TPSS predicts that InScYN3 (space group P3m1, #156) has a computed smallest direct gap of 2.066 eV. DFT (LDA) gives In2GaP3 (space group P3m1) a computed smallest direct gap of 0.398 eV.